First-principles data

With r2SCAN+D3(BJ)-ATM+SOC, we obtain for the (100) stannite-type CuZn₂InS₄ surface (10.8 Å film) a VBM depth below vacuum of 5.23 eV.
Calculations on the (100) BeZn₂SSe₂ surface (Imm2, no. 44) (7.6 Å film) with HSE06 yield a VBM depth below vacuum of 6.40 eV.
With HSE06, we obtain for the (100) LiAuS₂ surface (C2/m, no. 12) (16.8 Å film) a VBM depth below vacuum of 6.35 eV.
With HSE06@PBE, we obtain for a (110)-cut slab of zirconia (ZrO₂) (about 7 Å thick, with Hf for the outermost Zr) a VBM depth below vacuum of 7.25 eV.
Calculations on the (110) MnCoO₄ surface (Imma, no. 74) (8.0 Å film) with r2SCAN (remark: doubtful) yield a VBM depth below vacuum of 6.54 eV.
Calculations on the (11-20) surface of In2Al2PAs3 (P3m1) (8.2 Å film) with HSE06 yield a VBM depth below vacuum of 5.68 eV.
With HSE12s, we obtain for a 2D sheet of Sb₆S₄Se₂Te₃ (Cm, no. 8) (2 layers) (remark: doubtful) a VBM depth below vacuum of 4.96 eV.
Calculations on a Br-for-I substitution (2-fold site) in a sheet of scandium oxyiodide (ScOI) (12.5% Br) with PBEsol (remark: doubtful) yield a VBM depth below vacuum of 5.74 eV.
Calculations on the (112̄0) ZnAlAsS surface (R3m, no. 160) (7.8 Å film) with LDA yield a VBM depth below vacuum of 5.75 eV.
Calculations on a sheet of Sn2HfSiO6 (R3) (3 layers) with rVV10 (remark: doubtful) yield a VBM depth below vacuum of 4.76 eV.
With r2SCAN, we obtain for the (010) NaBi₂NbO₆ surface (P2₁/c, no. 14) (6.0 Å film) a VBM depth below vacuum of 6.17 eV.
Calculations on the (100) surface of InAlAsSb (Pmn21) (10.8 Å film) with LDA yield a VBM depth below vacuum of 5.17 eV.
Calculations on the (110) surface of Fr2Se (Fm-3m) (11.9 Å film) with HSEsol yield a VBM depth below vacuum of 3.49 eV.
Calculations on the (010) HNiOCl surface (R3m, no. 160) (6.5 Å film) with HSE06 yield a VBM depth below vacuum of 7.63 eV.
With PBEsol, we obtain for a (010) slab of sodium peroxide (NaO) (Immm, no. 71) (19.4 Å film) a VBM depth below vacuum of 3.72 eV.
Calculations on the (100) surface of PbClI (P4/nmm) (14.2 Å film) with PBEsol yield a VBM depth below vacuum of 6.32 eV.